Simulation summary

Calculations on the reaction O-H* + Hf(MeCp)2Me(OMe) → O-Hf(MeCp)2Me* + MeOH (Hf(MeCp)2Me(OMe) = methoxo(methyl)bis(methylcyclopentadienyl)hafnium) on methylated amorphous SiO2 as a model for SiOCH, with 2.8 Si–CH3 nm⁻² and 1.4 OH nm⁻² (lateral cell area: 1.45 nm²) with optB88-vdW//r²SCAN+rVV10 (remark: r2SCAN+rVV10 missed its lab check on barriers; one patch of a glass that a learned potential made; the slab may have a lower form) yield an Ea from the adsorbed state of 0.53 eV and an apparent activation energy relative to the separated reactants of -0.79 eV.